Computed values

Crystal  Symmetry  Case  Functional  Remark  Result  lab value
CuInGeS4  I-4  -1.2% (001) biaxial strain  DFT-PBE  -  hole mass (harmonic mean over directions) 0.497 m_e; energy relative to the unstrained cell 1.008 meV/atom; mean in-plane stress, positive in tension -0.489 GPa  -
BaHfTi2O7  Imma  at a pressure of 4 GPa  DFT (r2SCAN)  doubtful: the result may have an error that comes from the set-up or the analysis  hole mass (harmonic mean over directions) 0.712 m_e  -
Zn2SnSiO6  R3  +1.2% (0001) biaxial strain  DFT (r2SCAN)  -  hole mass (harmonic mean over directions) 2.547 m_e; energy relative to the unstrained cell 4.159 meV/atom; mean in-plane stress, positive in tension 5.390 GPa  -
Mg2CdHgTe4  Cm  +2% biaxial strain in the (010) plane  DFT-PBE  -  hole mass (harmonic mean over directions) 0.217 m_e; energy relative to the unstrained cell 4.901 meV/atom; mean in-plane stress, positive in tension 1.133 GPa  -
CaPbHf2O6  P4/mmm  -  DFT-PBE  doubtful  hole mass (harmonic mean over directions) 1.877 m_e  -
La2ScAlO6  I4/m  uniaxial strain ∥ [100]: +2%, transverse dimensions constant  DFT-PBEsol  -  hole mass (harmonic mean over directions) 1.028 m_e; energy relative to the unstrained cell 3.932 meV/atom; uniaxial stress, positive in tension 5.588 GPa  -
MgSnZn2O4  P-42m  -  DFT-PBEsol  doubtful  hole mass (harmonic mean over directions) 1.541 m_e  -
ordered OsGe0.25Si0.75  R3  under biaxial strain of +3% in the (11-20) plane, other dimensions fixed  mBJ  doubtful  hole mass (harmonic mean over directions) 0.711 m_e  -
CsCdF2I  Pmmm  -  PBE+D3(BJ)  -  hole mass (harmonic mean over directions) 0.710 m_e  -
Mg6MnO8  Fm-3m  -  DFT-PBEsol  doubtful  hole mass (harmonic mean over directions) 5.927 m_e  -
tin disulfide (SnS2)  -  2D slab, biaxially strained in plane by +4%  TPSS  -  hole mass (harmonic mean over directions) 1.976 m_e; energy relative to the unstrained cell 28.70 meV/atom; mean in-plane stress, positive in tension 2.873 N/m  -
Hf2ZrTiO8  Pmm2  at 5 GPa  optB88-vdW  doubtful: the differences between the cells may be largely numerical noise or rounding  hole mass (harmonic mean over directions) 1.176 m_e  -
Cu2S  Pn-3m  -  DFT (LDA)  -  hole mass (harmonic mean over directions) 0.427 m_e; elastic constant C11 85.09 GPa; elastic constant C12 84.65 GPa; elastic constant C44 -2.52 GPa  Cu2S (α, orthorhombic): hole mass 1.8 m_e
ReO3-type aluminium fluoride  -  under biaxial strain of +2% in the (001) plane, other dimensions fixed  DFT (r2SCAN)  doubtful  hole mass (harmonic mean over directions) 2.344 m_e  -
Pb4SSeTe2  P2/m  -  DFT-PBE  doubtful  hole mass (harmonic mean over directions) 0.132 m_e  -
Zn4SSe2Te  Pmm2  +2% uniaxial strain parallel to [100]  GLLB-SC  -  hole mass (harmonic mean over directions) 0.295 m_e  -
Sn5SSeTe3  I4mm  lattice parameters set to Pb5SSeTe3 values  DFT-PBE  doubtful: the gap is so narrow that the bands may be inverted  hole mass (harmonic mean over directions) 0.116 m_e  -
MoWS2Se2  P-6m2  -  DFT-PBE  -  hole mass (harmonic mean over directions) 0.726 m_e  -
Bi2Sb4Te9  -  2D slab, biaxially strained in plane by -1%  rSCAN  -  hole mass (harmonic mean over directions) 0.565 m_e  -
KLaSiS4  P21/m  uniaxial strain ∥ [100]: -1.5%, transverse dimensions constant  DFT (r2SCAN)  doubtful  hole mass (harmonic mean over directions) 0.709 m_e  -
2H-MoTe2  P63/mmc  +3.6% uniaxial strain along [1-100], other dimensions held  r2SCAN+rVV10  -  hole mass (harmonic mean over directions) 1.198 m_e; energy relative to the unstrained cell 12.37 meV/atom; uniaxial stress, positive in tension 4.130 GPa  -
BaPbSr2Hf4O12  I4/mmm  +1% (001) biaxial strain  DFT-PBEsol  doubtful  hole mass (harmonic mean over directions) 1.298 m_e  -
TiSiC2  P3m1  +2.4% biaxial strain in the (0001) plane  GLLB-SC  doubtful  hole mass (harmonic mean over directions) 0.589 m_e  -
ordered Zr0.25Ti0.75O2  C222  under biaxial strain of +2.4% in the (100) plane, other dimensions fixed  DFT-PBEsol  doubtful  hole mass (harmonic mean over directions) 2.898 m_e  -
AlBN2  Pmma  -  DFT (r2SCAN)  doubtful  hole mass (harmonic mean over directions) 1.913 m_e  -
SrMgOS  R3m  at a pressure of 12 GPa  DFT-PBE  -  hole mass (harmonic mean over directions) 0.624 m_e  -
chalcopyrite zinc germanium phosphide  I-42d  -  WC  -  hole mass (harmonic mean over directions) 0.181 m_e  hole mass 0.5 m_e (260 to 430 K, transport)
InBiF4  Cmmm  -  DFT (r2SCAN)  doubtful  hole mass (harmonic mean over directions) 0.943 m_e  -
Pb3S2Se  Cmcm  -  DFT-PBE  -  hole mass (harmonic mean over directions) 0.144 m_e  -
InGaS3  R32  -  DFT-PBEsol  -  hole mass (harmonic mean over directions) 0.625 m_e  -
InGaSSe  -  2D slab, biaxially strained in plane by +1%  DFT (LDA)  -  hole mass (harmonic mean over directions) 2.318 m_e  -
LuScSi2O7  C2  +0.8% biaxial strain in the (010) plane  DFT-PBEsol  doubtful  hole mass (harmonic mean over directions) 2.646 m_e  -